Simulation summary

| Compound | System | Method | Remark | E_mix (reference: BN and AlN sheets of the same type) [meV/atom] |
|---|---|---|---|---|
| AlB3N4 | sheet | r²SCAN | doubtful: the cell and its end members may not have kept one structure | 271.4 |
| Al3BN4 | sheet | DFT-LDA | doubtful: the cell and its end members may not have kept one structure | 195.1 |